Simulation summary

## BGaIn2P4 (space group #6)
vdW-DF-cx results
remark: doubtful: the gap is so narrow that the bands may be inverted
hole effective mass mh* harmonically averaged over directions: 0.169 m_0

## HfO8Si2Sn (space group #44), pressure: 5 GPa
PBEsol results
hole effective mass mh* harmonically averaged over directions: 1.532 m_0

## AlBiN3Sc (space group #156)
r2SCAN results
remark: doubtful: the gap is so narrow that the bands may be inverted
hole effective mass mh* harmonically averaged over directions: 0.330 m_0

## orthorhombic lanthanum tantalate, biaxial ε∥ = -3.6%, (001) plane
PBE results
remark: doubtful
hole effective mass mh* harmonically averaged over directions: 1.587 m_0

## AgAuBi2K4 (space group #12), biaxial ε∥ = +1%, (100) plane
LDA (VWN) results
hole effective mass mh* harmonically averaged over directions: 1.072 m_0

## KLaO6Zr2 (space group #44)
vdW-DF-C09 results
remark: doubtful
hole effective mass mh* harmonically averaged over directions: 4.517 m_0

## ordered Na1.5Li1.5P (space group #156)
PBE results
hole effective mass mh* harmonically averaged over directions: 0.483 m_0
second-order elastic constant C11: 40.76 GPa
second-order elastic constant C12: 41.25 GPa
second-order elastic constant C13: 8.15 GPa
second-order elastic constant C33: 75.80 GPa

## zinc silicon nitride (space group #166)
PBE results
hole effective mass mh* harmonically averaged over directions: 0.677 m_0

## Ba2O6PbZr (space group #87)
r2SCAN results
remark: doubtful
hole effective mass mh* harmonically averaged over directions: 1.911 m_0

## ordered Mg0.25Zn0.75O (space group #156), uniaxial strain ∥ [0001]: +1%
PBEsol results
hole effective mass mh* harmonically averaged over directions: 0.617 m_0
E_strain: 0.444 meV atom⁻¹
uniaxial stress (+ tensile, − compressive): 1.337 GPa

## ZrGeSi2O8 (space group C2/m)
MS2 results
hole effective mass mh* harmonically averaged over directions: 1.510 m_0

## KS2Sb (space group #166)
PBE results
remark: doubtful
hole effective mass mh* harmonically averaged over directions: 1.438 m_0

## GeN4Si2 (space group #11), uniaxial strain ∥ [010]: -1%
GFN1-xTB (tight binding) results
hole effective mass mh* harmonically averaged over directions: 2.110 m_0
E_strain: 1.099 meV atom⁻¹
uniaxial stress (+ tensile, − compressive): -3.024 GPa

## beta-zinc pyrovanadate (space group #12)
r2SCAN results
remark: doubtful
hole effective mass mh* harmonically averaged over directions: 2.394 m_0

## Ag3SBr (space group R32)
PBEsol results
remark: doubtful: the gap is so narrow that the bands may be inverted
hole effective mass mh* harmonically averaged over directions: 1.129 m_0

## tantalum pentoxide (space group #59), +2.25% biaxial (001) strain at constant perpendicular cell length
vdW-DF results
hole effective mass mh* harmonically averaged over directions: 2.294 m_0